- hexagonal Fe$_2$Sc$_3$Ga$_3$S$_{12}$ (P6$_3$): DFT (r2SCAN) density 3.23 g/cm³, energy above competing phases 69 meV/atom, cohesive energy 4.46 eV/atom